Computed values

Q: What does HSE06 give for the Au4BaLa(100) surface (No. 119) (slab thickness = 6.3 Å)?
A: The work function φ is 3.28 eV.

Q: What does vdW-DF-C09 give for the AgCuZn2(11-20) surface (No. 166) (slab thickness = 8.2 Å)?
A: The work function φ is 3.93 eV.

Q: What does HSE06 give for the (100) surface of Nb8Ni (I4/mmm) (19.1 Å film)?
A: The work function φ is 3.57 eV.

Q: What does PBEsol give for the Ag4CoSc5(110) surface (No. 123) (slab thickness = 9.2 Å)?
A: The work function φ is 3.59 eV.

Q: What does r2SCAN+rVV10 give for the Co2NiPt3(0001) surface (No. 164) (slab thickness = 12.9 Å)?
A: The work function φ is 4.93 eV.

Task: estimate the r2SCAN+SOC result for the NbSbZr(100) surface (No. 62) (slab thickness = 7.3 Å).
Answer: work function φ 2.86 eV

Task: estimate the r2SCAN result for the AlPd2Sc4(0001) surface (No. 166) (slab thickness = 14.7 Å).
Answer: work function φ 2.71 eV

Q: What does SG4 give for the O4WY(010) surface (No. 15) (slab thickness = 10.9 Å)?
A: The work function φ is 3.39 eV.

Task: estimate the rVV10 result for a sheet of CuNiS4 (No. 15) (1L).
Answer: work function φ 5.18 eV

Q: What does SOGGA give for a (11-20) film of CuIn2Ni2 (~8 Å thick, indexed on the ordered crystal's axes, outermost In replaced by Sn)?
A: The work function φ is 4.53 eV.

Task: estimate the HISS result for the Ge2NiYZn(100) surface (No. 119) (slab thickness = 8.0 Å).
Answer: work function φ 4.16 eV

Q: What does r2SCAN give for the MnRh3Sc2(11-20) surface (No. 164) (slab thickness = 8.8 Å)?
A: The work function φ is 4.11 eV.

Task: estimate the r2SCAN result for the (010) surface of Ti2TaAl3 (Cmmm) (5.9 Å film).
Answer: work function φ 4.13 eV

Task: estimate the HLE17 result for the Ga4ScV2(101) surface (No. 139) (slab thickness = 16.0 Å).
Answer: work function φ 5.15 eV

Q: What does BEEF-vdW give for a (110) film of NbTaTi3 (~10 Å thick, indexed on the ordered crystal's axes, outermost Nb replaced by Sc)?
A: The work function φ is 3.50 eV.

Q: What does HISS+SOC give for the AlLuSi(110) surface (No. 63) (slab thickness = 14.7 Å)?
A: The work function φ is 4.31 eV.

Q: What does r2SCAN give for the Br2I4Rb2Tc(001) surface (No. 12) (slab thickness = 12.6 Å) (remark: doubtful: a label or description may not fit the structure that was computed)?
A: The work function φ is 5.35 eV.

Q: What does r2SCAN give for the C3NbTaTi2(11-20) surface (No. 160) (slab thickness = 7.7 Å)?
A: The work function φ is 3.42 eV.

Q: What does PBEsol give for the GdInPd(10-10) surface (No. 189) (slab thickness = 13.1 Å)?
A: The work function φ is 3.29 eV.

Task: estimate the r2SCAN result for a (0001) film of CaY3 (film thickness ca. 11 Å, {0001} surface in the underlying hexagonal setting, Mg substitution at the outermost Ca positions).
Answer: work function φ 3.24 eV

Task: estimate the HSE06 result for the (11-20) surface of BaRh2In (R-3m) (9.2 Å film).
Answer: work function φ 3.20 eV

Q: What does r2SCAN give for the BaFeMoP2(100) surface (No. 119) (slab thickness = 5.8 Å)?
A: The work function φ is 3.55 eV.

Q: What does HSE06 give for the As2In2Mg(0001) surface (No. 194) (slab thickness = 8.6 Å)?
A: The work function φ is 3.97 eV.

Q: What does BLYP give for the BaLa5Sb6(010) surface (No. 12) (slab thickness = 20.8 Å) (remark: doubtful: the cells may differ in a second way, such as a distortion that only some of them made, so their differences needn't come from the stated change)?
A: The work function φ is 2.97 eV.

Task: estimate the HSEsol result for the (10-10) surface of Y4Zn3Al (R-3m) (7.2 Å film).
Answer: work function φ 3.35 eV

Task: estimate the PBEsol result for the Sc2SeSi(10-10) surface (No. 166) (slab thickness = 10.9 Å).
Answer: work function φ 3.72 eV

Q: What does HSE06 give for the (11-20) surface of SrMgZn (P-6m2) (12.0 Å film)?
A: The work function φ is 3.00 eV.

Q: What does PBEsol give for a neutral Te monovacancy (V_Te) in a sheet of Mo2NbSe4Te2 (supercell size: 27 atoms) (remark: doubtful)?
A: The work function φ is 5.17 eV.

Task: estimate the PBEsol result for the (110) surface of Co3Pt5 (P4/mmm) (3.8 Å film).
Answer: work function φ 5.48 eV

Task: estimate the PBEsol result for the (010) surface of RhBi2 (P21/c) (10.2 Å film).
Answer: work function φ 4.32 eV

Task: estimate the r2SCAN result for the Au3In2Pd2(001) surface (No. 12) (slab thickness = 13.2 Å).
Answer: work function φ 4.71 eV

Task: estimate the mBEEF result for the (0001) surface of Sc4Ir3 (R-3m) (7.3 Å film).
Answer: work function φ 2.87 eV